Computed values

| Formula | Space group | Case | Theory | Remark | Result |
|---|---|---|---|---|---|
| HfZrHg2 | P4mm | - | WC | - | cell volume per atom 21.0 Å3/atom |
| Z phase (NbCrN) | - | [100], [001] shear strain component = +4.5% | LAK | - | average DOS within approximately ±0.2 eV of the Fermi level 0.372 states/eV per atom |
| SrCdIn₂Ge | I4mm | - | SevenNet-l3i5 (machine-learned potential) | doubtful: it relaxed to a cell whose proportions differ from the given one's by over 8% | E_f -0.29 eV atom⁻¹ |
| ZrTiPt | P4/nmm | - | DFT (PBEsol) | - | calculated band-gap energy 0.00 eV |
| CuZnGa | P6̄2m | at the lattice parameters of IrZnGa | DFT-LDA | - | calculated band-gap energy 0.00 eV |
| MgY₂Rh | P4/mmm | - | LAK | - | E_f -0.51 eV atom⁻¹ |
| Hf3W3Ge2Si | P-62m | - | HSE06 hybrid DFT | - | bulk modulus 197 GPa |
| orthorhombic NiGe | Pnma | -1% uniaxial strain along [001] | DFT (PBEsol) | - | lowest optical-branch frequency at the BZ center (negative for an imaginary mode) 106.5 cm-1 |